DFT results

| crystal | symmetry | case | method | calculated energy band gap [eV] |
|---|---|---|---|---|
| Ta2Ni3(100) surface | P4/nmm, no. 129 | thickness t = 6.3 Å | HSE06 | 0.0 |
| NbW2AlN4 | P3m1, no. 156 | - | HSE06 | 0.0 |
| NaAcPo2 | R-3m, no. 166 | - | r2SCAN | 1.8 |
| Cd3Zn2S2Te3 | R3m | (11-20) surface, 4.3 Å film | HSE12s | 3.1 |